Na2TaNbO6 (P4/m); HSE06@PBE; computed smallest direct gap 4.098 eV